{"formula": "a-SiO2 substrate with 4.1 Si-CH3 sites per square nanometre", "case": "reaction Hf(NEtMe)4 → Hf(NEtMe)3* + NEtMe* (opening one of the surface's Si-O bonds; Hf(NEtMe)4 = tetrakis(ethylmethylamido)hafnium), 1.45 nm² surface unit cell", "xc": "ωB97M-V//r2SCAN+rVV10", "remark": "r2SCAN+rVV10 missed its lab check on barriers; a lower path may exist; may include the release of crowding strain; one patch of a glass that a learned potential made; the saddle covers only part of the step; the slab may have a lower form", "activation barrier (from the adsorbed state) [eV]": 1.48, "transition-state energy (relative to the separated reactants) [eV]": 0.50}
{"formula": "pristine TiN(100)", "case": "reaction RuCpEt(CO)2 → Ru(C5H5)Et(CO)* + CO* (RuCpEt(CO)2 = dicarbonyl(cyclopentadienyl)(ethyl)ruthenium), 1.16 nm² surface unit cell", "xc": "RPBE//r2SCAN+rVV10", "remark": "r2SCAN+rVV10 missed its lab check on barriers", "activation barrier (from the adsorbed state) [eV]": 1.30, "transition-state energy (relative to the separated reactants) [eV]": 1.76}